compound, system, functional, remark, energy of the +1/0 transition level relative to the valence-band edge of Si0.75Ge0.25 [eV], energy of the +1/-1 transition level relative to the valence-band edge of Si0.75Ge0.25 [eV], energy of the 0/-1 transition level relative to the valence-band edge of Si0.75Ge0.25 [eV]
Si dangling bond (backed by two O and one Si) with added S near the interface of SiO2 on Si0.75Ge0.25(110) strained to Si, "z = 1.4 Å into amorphous SiO2, with z = 0 at interface 1", TASK, one site in one model; one charge is only metastable; a lower structure may be missing; the passivant also bonds to other atoms; the same calculation in HSE06 missed its lab check, -0.17, -0.39, -0.62